SevenNet-0 (machine-learned potential) run on monoclinic O6Pb2SSe [Pm, no. 6], (010) biaxial strain, ε = +1% finished: energy relative to the unstrained structure = 0.761 meV/atom, mean in-plane stress (negative in compression) = 0.723 GPa
GFN1-xTB (tight binding) run on Al5B2P7 [Imm2], -1.5% biaxial strain in the (001) plane finished: energy relative to the unstrained structure = 3.489 meV/atom, mean in-plane stress (negative in compression) = -2.050 GPa
SevenNet-l3i5 (machine-learned potential) run on BiBr6V, nanosheet, uniaxial Δa/a0 = +3%, with a the shortest lattice vector finished: energy relative to the unstrained structure = 1.480 meV/atom, 2D uniaxial stress σ (positive in tension) = 0.307 N/m
PET-OMat-S (machine-learned potential) run on InAlNSb [P3m1], +2% uniaxial strain along [0001], other dimensions held finished: energy relative to the unstrained structure = 3.509 meV/atom, uniaxial tensile stress (negative in compression) = 2.413 GPa
DFT-r2SCAN run on 4H-CSi, +2.4% (0001) biaxial strain, out-of-plane dimension fixed finished: energy relative to the unstrained structure = 22.08 meV/atom, mean in-plane stress (negative in compression) = 13.54 GPa
PET-OMat-S (machine-learned potential) run on orthorhombic Ge7Pb [Pmm2, no. 25], +3% shear deformation between [100] and [010] finished: energy relative to the unstrained structure = 1.678 meV/atom, σ_shear = 0.670 GPa
MACE-MPA-0 (machine-learned potential) run on hcp Au, +3.6% shear deformation between [1-100] and [0001] finished: energy relative to the unstrained structure = 1.472 meV/atom, σ_shear = 0.726 GPa
SevenNet-l3i5 (machine-learned potential) run on orthorhombic BeCo2O3 [Imm2, no. 44], -3% (001) biaxial strain, out-of-plane dimension fixed finished: energy relative to the unstrained structure = 16.14 meV/atom, mean in-plane stress (negative in compression) = -8.415 GPa
MACE-MPA-0 (machine-learned potential) run on tetragonal B2CoFe [I-4m2, no. 119], -2.25% (001) biaxial strain, out-of-plane dimension fixed finished: energy relative to the unstrained structure = 13.88 meV/atom, mean in-plane stress (negative in compression) = -13.23 GPa
SevenNet-0 (machine-learned potential) run on rhombohedral GaInSc2Se6 [R3, no. 146], (0001) biaxial strain, ε = +1% finished: energy relative to the unstrained structure = 1.360 meV/atom, mean in-plane stress (negative in compression) = 0.888 GPa
DFT-PBE run on monoclinic H2KNaS2 [Pm, no. 6], (001) biaxial strain, ε = -0.5% finished: energy relative to the unstrained structure = 0.057 meV/atom, mean in-plane stress (negative in compression) = -0.085 GPa
PBE+D3(BJ) run on monoclinic In4S3Te3 [Cm, no. 8], -3% (100) biaxial strain, out-of-plane dimension fixed finished: energy relative to the unstrained structure = 17.00 meV/atom, mean in-plane stress (negative in compression) = -3.360 GPa
DFT-PBEsol run on baddeleyite-type NNbO, +3% (001) biaxial strain, out-of-plane dimension fixed finished: energy relative to the unstrained structure = 33.62 meV/atom, mean in-plane stress (negative in compression) = 16.10 GPa
DFT-PBEsol run on GeSiO4 [Cmmm], +3% biaxial strain in the (001) plane (remark: doubtful) finished: energy relative to the unstrained structure = 18.33 meV/atom
SevenNet-0 (machine-learned potential) run on alpha-CoO4S, (100) biaxial strain, ε = +2.4% finished: energy relative to the unstrained structure = 3.241 meV/atom, mean in-plane stress (negative in compression) = 1.879 GPa
PET-OMat-S (machine-learned potential) run on monoclinic Se8SiTi3 [C2/m, no. 12], -2.4% (100) biaxial strain, out-of-plane dimension fixed finished: energy relative to the unstrained structure = 12.48 meV/atom, mean in-plane stress (negative in compression) = -3.976 GPa